DFT results

| Compound | Symmetry | System | Method | Work function [eV] |
|---|---|---|---|---|
| AuAsTe | Pnma | (110) surface, 8.5 Å film | mBEEF | 5.2 |